DFT results

Q: What does mTASK give for MgHf4S8 (space group C2/m)?
A: The electronic DOS in a window of about ±0.4 eV centered on the Fermi energy is 0.314 states/eV per atom.

Q: What does MACE-MPA-0 (machine-learned potential) give for the (010) Cu4ZnAl surface (space group C2/m) (5.2 Å thick)?
A: The specific surface energy is 1.43 J/m^2.